{"compound": "SnSe2(0001) (P-3m1) on GaPO4(0001) (P3121)", "method": "r²SCAN+rVV10 with HSE06 band edges", "VBM of SnSe2 relative to GaPO4 [eV]": 1.74, "CBM of SnSe2 relative to GaPO4 [eV]": -3.71}
{"compound": "I4/mmm K2HgO2(001) on Pm-3m BaSnO3(100)", "method": "r²SCAN+rVV10 with HSE06 band edges", "VBM of K2HgO2 relative to BaSnO3 [eV]": 1.28, "CBM of K2HgO2 relative to BaSnO3 [eV]": 1.99}
{"compound": "Cu3VS4(110) (P-43m) on InSb(110) (F-43m)", "method": "r²SCAN+rVV10 with HSE06 band edges", "VBM of Cu3VS4 relative to InSb [eV]": -0.968, "CBM of Cu3VS4 relative to InSb [eV]": 0.817}
{"compound": "Cu2SiS3(010) (Cc) on MgTe2(110) (Pa-3)", "method": "r²SCAN+rVV10 with HSE06 band edges", "VBM of Cu2SiS3 relative to MgTe2 [eV]": -0.331, "CBM of Cu2SiS3 relative to MgTe2 [eV]": 0.433}